{"formula": "PZT 50/50", "sg": "P4/mmm", "xc": "PW91", "remark": "doubtful: it includes the strain energy of another functional's geometry", "formation enthalpy [eV atom⁻¹]": -2.38}
{"formula": "Pd3Au3Al2", "sg": "R-3m", "case": "on the lattice of Pd3Au3Sn2", "xc": "rev-vdW-DF2", "N(E) within ~0.2 eV of EF [states/eV per atom]": 0.388}